Within GGA-PBE, a sheet of TaTe2 is found to have an E_vac − E_F of 4.42 eV. An ultrathin sheet of SnNbSe₂Te₂ (both in-plane lattice constants changed by +4.8%) was studied in GGA-PBE (remark: doubtful), where its E_vac − E_F equals 5.10 eV.